Simulation summary

LiAuAs (F-43m) / r2SCAN / solar absorptivity of a planar surface 37 % / −ε1/ε2 at 633 nm 1.47 / reflectivity R(λ = 633 nm) 70 % / T_vis (daylight, 10 nm thick film) 65 %
YAsS (C2/m) / r2SCAN / net magnetization 0.00 Bohr magnetons per atom
TmPtGa (Pnma) / r2SCAN / volume 18.8 Å³/atom
K2NbO3(OH) (P1) / r2SCAN (remark: without LO-TO splitting) / maximum zone-center phonon frequency (no LO-TO splitting) 3761 cm⁻¹